DFT (r2SCAN) gives Fe₂NiSn₃ (Cmmm) a D_calc of 8.14 g/cm3, an energy relative to the most stable decomposition products of 106 meV/atom, a cohesive energy (E_coh) of 3.90 eV atom⁻¹ and a total DOS at the Fermi energy of 0.66 per eV per atom.
r²SCAN+rVV10 gives Ca₃InSbTe₃ (Pm3̄m) a D_calc of 4.92 g/cm3, an energy relative to the most stable decomposition products of 269 meV/atom, a cohesive energy (E_coh) of 3.68 eV atom⁻¹ and a total DOS at the Fermi energy of 0.48 per eV per atom.
DFT (r2SCAN) predicts that CoPd₂TlH (P4/mmm) (nonmagnetic calculation) has a D_calc of 12.46 g/cm3, a cohesive energy (E_coh) of 3.35 eV atom⁻¹ and a total DOS at the Fermi energy of 0.997 per eV per atom.
r²SCAN+U predicts that Ni₂HfO₄ (P1) has a D_calc of 7.91 g/cm3 and an energy relative to the most stable decomposition products of 89 meV/atom.
DFT (r2SCAN) gives Ba₃Zn₃Sc₂S₉ (C2/c) (nonmagnetic calculation) a D_calc of 4.04 g/cm3 and a cohesive energy (E_coh) of 4.47 eV atom⁻¹.
DFT (r2SCAN) gives SrMg₂Ge (Cmcm) a D_calc of 3.41 g/cm3, an energy relative to the most stable decomposition products of 81 meV/atom, a cohesive energy (E_coh) of 2.67 eV atom⁻¹ and a total DOS at the Fermi energy of 0.16 per eV per atom.
r²SCAN+rVV10 gives Ba₂Bi (I4/mmm) a D_calc of 6.04 g/cm3, an energy relative to the most stable decomposition products of 20 meV/atom, a cohesive energy (E_coh) of 3.34 eV atom⁻¹ and a total DOS at the Fermi energy of 0.41 per eV per atom.
DFT (r2SCAN) predicts that Hf₆V₂Ge (P6̄m2) (nonmagnetic calculation) has a D_calc of 11.70 g/cm3, a cohesive energy (E_coh) of 5.85 eV atom⁻¹ and a total DOS at the Fermi energy of 0.607 per eV per atom.
DFT (r2SCAN) predicts that YGe₃N₅ (P2₁/c) has a D_calc of 5.20 g/cm3, an energy relative to the most stable decomposition products of 138 meV/atom and a cohesive energy (E_coh) of 4.84 eV atom⁻¹.
DFT (r2SCAN) gives CrSnS₃ (R3c) a D_calc of 4.45 g/cm3, an energy relative to the most stable decomposition products of 125 meV/atom, a cohesive energy (E_coh) of 3.75 eV atom⁻¹ and a total DOS at the Fermi energy of 0.54 per eV per atom.
r²SCAN+U gives Mn₂O₃ (manganic oxide) (C2/c) a D_calc of 5.05 g/cm3. Measurements on Mn2O3 (phase not stated) find a density of 4.8 g/cm³.
DFT (r2SCAN) gives ZrCo3Ge3 (P21/m) a D_calc of 7.76 g/cm3, an energy relative to the most stable decomposition products of 209 meV/atom, a cohesive energy (E_coh) of 4.65 eV atom⁻¹ and a total DOS at the Fermi energy of 0.51 per eV per atom.